First-principles data

[r2SCAN ΔSCF on r2SCAN+rVV10 geometries] (2×2)-O/Ru(0001) (0.25 ML, hcp hollow), surface Ru atom (bonded to O and 9 Ru, and to Ru of the adsorbate; 1.2 Å below the adsorbate-free surface's top heavy atom; one of 2 alike) beside reacted (benzene)(1,3-cyclohexadiene)ruthenium (split into C6H8Ru (on O and Ru) and C6H6 (with no bond to the surface)), surface coverage 0.99 nm⁻² (remark: its lab check passed, but had no case like this; other products may be lower): BE(Ru 3d5/2) relative to the Fermi edge with single-line experimental calibration = 280.12 eV, Ru 3d5/2 relative binding energy (substrate line set to zero) = 0.12 eV, Ru 3d5/2 XPS shift due to initial-state effects, measured from the substrate's own peak = 0.12 eV, final-state contribution to the Ru 3d5/2 core-level shift relative to the substrate peak = 0.00 eV